DFT results

At the PET-OMat-S (machine-learned potential) level, ordered AgGa₁.₇₅Al₀.₂₅ (Amm2, No. 38) (remark: without LO-TO splitting) shows a top optical phonon of 215 cm-1.
At the PET-OMAD-S+D3(BJ) (machine-learned potential) level, GaAlO₃ (R32, No. 155) shows a volume of 9.0 Å³/atom.
At the PBEsol level, GdAgOSe (I4₁md, No. 109) shows an energy of formation of -1.50 eV/atom.
According to PET-OMat-S (machine-learned potential), a 2D sheet of HfSSe has an energy of formation of -1.47 eV/atom.
According to PBE, Ag2PbO2 (C2/c) (-1.5% biaxial strain in the (001) plane) has a mean electron mass of 0.54 m_e.
At the PBE level, MgZn3O4 (P3m1) (-3% uniaxial strain along [0001]) shows a mean transverse strain of 0.956 %.
At the r2SCAN level, NaCoZr₂F₁₁ (C2/m, No. 12) shows a net moment of 0.20 μB/atom.
At the WC level, a 2D sheet of ordered Bi₂Se₁.₅Te₁.₅ (remark: doubtful) shows an ionization energy of 5.45 eV.